Simulation summary

* AlTi (space group P$\bar{3}$m1): GGA-PBEsol C$_{13}$ 61.18 GPa, C$_{33}$ 239.3 GPa, C$_{44}$ 73.37 GPa, Poisson's ratio from the Hill-averaged bulk and shear moduli 0.257, isotropic aggregate V$_{P}$ 7.123 km/s, isotropic aggregate V$_{S}$ 4.076 km/s; vs experimental value: AlTi (γ, P4/mmm): Poisson's ratio 0.238
* ordered Ta$_{0.5}$Nb$_{0.5}$Ru (space group P4/mmm): GGA-PBEsol C$_{13}$ 195.7 GPa, C$_{33}$ 350.9 GPa, C$_{44}$ 79.21 GPa, Drude ħω_p (rms average over x, y and z) 5.779 eV, basal-plane Drude plasma energy ħω_p 5.866 eV, Drude plasma frequency for light polarized along c 5.603 eV
* ZnSiN$_{2}$ (space group P3m1), -1% biaxial strain in the (0001) plane: GGA-PBEsol C$_{13}$ 99.13 GPa, C$_{33}$ 425.1 GPa, C$_{44}$ 73.35 GPa, E$_{strained}$ − E$_{unstrained}$ 3.103 meV atom⁻¹, average in-plane normal stress (+ tensile, − compressive) -4.214 GPa, Poisson's ratio from the Hill-averaged bulk and shear moduli 0.288
* TiSiC$_{2}$ (space group P3m1): GGA-PBEsol C$_{13}$ 136.5 GPa, C$_{33}$ 187.8 GPa, C$_{44}$ 71.97 GPa, Poisson's ratio from the Hill-averaged bulk and shear moduli 0.311, isotropic aggregate V$_{P}$ 8.852 km/s, isotropic aggregate V$_{S}$ 4.640 km/s
* TiWC (space group P3m1): r²SCAN C$_{13}$ 131.1 GPa, C$_{33}$ 498.9 GPa, C$_{44}$ 111.7 GPa, Drude ħω_p (rms average over x, y and z) 1.561 eV, basal-plane Drude plasma energy ħω_p 1.498 eV, Drude plasma frequency for light polarized along c 1.680 eV
* Nb$_{2}$CuRu (space group P4/mmm): GGA-PBEsol C$_{13}$ 189.3 GPa, C$_{33}$ 243.2 GPa, C$_{44}$ 75.03 GPa, Poisson's ratio from the Hill-averaged bulk and shear moduli 0.382, isotropic aggregate V$_{P}$ 5.412 km/s, isotropic aggregate V$_{S}$ 2.365 km/s
* VWN$_{2}$ (space group P$\bar{6}$m2): GGA-PBEsol C$_{13}$ 188.8 GPa, C$_{33}$ 855.0 GPa, C$_{44}$ 205.6 GPa, Drude ħω_p (rms average over x, y and z) 5.417 eV, basal-plane Drude plasma energy ħω_p 5.247 eV, Drude plasma frequency for light polarized along c 5.741 eV
* Al$_{2}$NbTi (space group I4/mmm): GGA-PBEsol C$_{13}$ 108.8 GPa, C$_{33}$ 193.1 GPa, C$_{44}$ 122.4 GPa, Drude ħω_p (rms average over x, y and z) 4.733 eV, basal-plane Drude plasma energy ħω_p 4.532 eV, Drude plasma frequency for light polarized along c 5.112 eV
* LuBSe$_{3}$ (space group R$\bar{3}$c): LDA C$_{13}$ 49.72 GPa, C$_{33}$ 67.28 GPa, C$_{44}$ 29.72 GPa, Poisson's ratio from the Hill-averaged bulk and shear moduli 0.327, isotropic aggregate V$_{P}$ 4.042 km/s, isotropic aggregate V$_{S}$ 2.049 km/s
* AlWN$_{2}$ (space group P3m1): GGA-PBEsol C$_{13}$ 160.2 GPa, C$_{33}$ 577.8 GPa, C$_{44}$ 70.72 GPa, Drude ħω_p (rms average over x, y and z) 3.464 eV, basal-plane Drude plasma energy ħω_p 3.216 eV, Drude plasma frequency for light polarized along c 3.912 eV
* GeS$_{2}$-II: GGA-PBEsol C$_{13}$ 23.25 GPa, C$_{33}$ 41.09 GPa, C$_{44}$ 25.48 GPa, Poisson's ratio from the Hill-averaged bulk and shear moduli 0.230, isotropic aggregate V$_{P}$ 3.538 km/s, isotropic aggregate V$_{S}$ 2.095 km/s
* ordered Ga$_{0.5}$Al$_{0.5}$P (space group R3m): GGA-PBEsol C$_{13}$ 43.47 GPa, C$_{33}$ 170.2 GPa, C$_{44}$ 43.22 GPa, Poisson's ratio from the Hill-averaged bulk and shear moduli 0.259, empirically estimated Vickers hardness 7.415 GPa, isotropic aggregate V$_{P}$ 6.825 km/s